Calculated properties

HSE06-D3(BJ)//r²SCAN+rVV10 run on clean Si(001)-(2×1) with one Sb atom in the nearest equivalent top-layer site not bonded to the reaction site, reaction SiH3CH3(g) → SiH2CH3* + H* (dissociative adsorption) at the two atoms of one dimer (bare Si and bare Si), 2.36 nm² cell (remark: r2SCAN+rVV10 missed its lab check on barriers) finished: activation barrier from the adsorbed state = 0.26 eV, TS energy vs. separated reactants = -0.40 eV, Ea,rev = 2.14 eV
HSE06 on r²SCAN geometries run on amorphous In-Ga-Zn oxide (In:Ga:Zn = 4:2:3), O atom (neighbours In at 2.16 Å (which has 5 O), In at 2.27 Å (5 O), In at 2.29 Å (6 O), In at 2.38 Å (6 O); 2.02 Å from the defect) at an O vacancy (charge +2; the missing O was bonded to 3 In and 1 Ga; nearest metals In at 2.0 Å, In at 2.4 Å, In at 2.7 Å, Ga at 2.9 Å and In at 3.2 Å) (remark: such values missed their lab check; a learned potential made the glass) finished: oxygen-17 quadrupolar coupling C_Q = 1.56 MHz, quadrupole asymmetry parameter η = 0.12
PBEsol on rescaled r²SCAN geometries run on NiAl (space group Pm-3m), free-standing 2.23 nm thick (110) film, 11 atomic layers (remark: this method missed its lab check on elements' work functions) finished: Φ = 4.83 eV
CCSD(T)-corrected RPA+rSE//r²SCAN+rVV10 run on AlMe3 adsorbed on α-cristobalite SiO2(101) with 4.9 single silanols per nm², coverage 0.61 per nm², intact (remark: not checked against measurements; counts from the monomer, though the vapour can be largely dimers) finished: binding energy to the surface (negative if bound) = -1.07 eV
LAK on r²SCAN geometries run on amorphous InGaZnO4 (cooled at 3 K/ps), In atom (with a share of the trapped electrons; neighbours O at 2.16, 2.30, 2.33 and 2.42 Å; nearest metal Zn at 2.66 Å; 3.46 Å from the defect) at interstitial H (charge -1; as a hydroxyl; nearest metals Zn at 2.3 Å, Zn at 2.6 Å, Zn at 2.6 Å, In at 2.7 Å and Zn at 2.9 Å) (remark: such values missed their lab check, which had only other elements; a learned potential made the glass; metals trap two of the electrons, and in HSE06 such forms are almost never as stable as charge +1; includes a lasting rearrangement of the glass) finished: ¹¹⁵In nuclear quadrupole coupling constant (C_Q) = -311 MHz, quadrupole asymmetry parameter η = 0.26
optB88-vdW//rev-vdW-DF2 run on reaction SiC* → C* + Si* on Al-terminated Al3Ti(110) (remark: the same calculation in rev-vdW-DF2 missed its lab check) finished: ETS − EIS, with the adsorbed reactant as initial state = 1.00 eV
PBE0-D3(BJ)//ωB97X-D3(BJ) run on gas-phase bond fission of ZnF(OH) yielding Zn(OH) + F (remark: not checked against measurements) finished: dissociation energy at 0 K = 5.09 eV
PBEsol ΔSCF on r²SCAN+rVV10 geometries run on bare Si(100), with buckled dimers (p(2×2)), surface Si atom (bonded to 3 Si, and to C of the adsorbate; 0.2 Å below the adsorbate-free surface's top heavy atom; one of 2 alike) beside reacted InMe3 (split into CH3In (on Si) and 2 × CH3 (on Si)), coverage 0.85 per nm² (remark: its lab check passed, but had no case like this; other products may be lower) finished: EB(Si 2p3/2) (adsorbate-free surface E_vac = 0, calibrated to one experimental line) = 104.48 eV, Si 2p3/2 chemical shift referenced to the substrate's own Si 2p3/2 line = 0.14 eV
r²SCAN-D4//ωB97X-D3(BJ) run on Sn(OH)2⁻ + O dissociation channel of electron attachment to an isolated SnO(OH)2 molecule (remark: not checked against measurements) finished: thermochemical threshold at 0 K = 1.93 eV
harmonic transition-state theory on optB88-vdW//rev-vdW-DF2 run on H atom transfer from adsorbed CH3CCH to the Al-terminated θ-CuAl2(001) surface, leaving CH2CCH* (remark: the same calculation in rev-vdW-DF2 missed its lab check on barriers) finished: log10(kf/s⁻¹) at 200 °C = 2.1, log10(kf/s⁻¹) at 300 °C = 3.8, log10(kf/s⁻¹) at 400 °C = 5.1, 300 °C reverse rate constant per site at unit coverages, log10(k/s⁻¹) = 4.5, log10 of the reactive sticking coefficient at 300 °C = 0.0
ωB97M-V//ωB97X-D3(BJ) run on reaction Ni(CO)3(NH3)⁺(g) → Ni(CO)3(g) + NH3⁺(g) (remark: not checked against measurements; the double hybrid and the other functionals disagree) finished: fragmentation energy at 0 K = 3.99 eV
r²SCAN-D4//ωB97X-D3(BJ) run on the gas-phase dissociation GaFBr → GaBr + F (remark: not checked against measurements) finished: dissociation energy at 0 K = 3.34 eV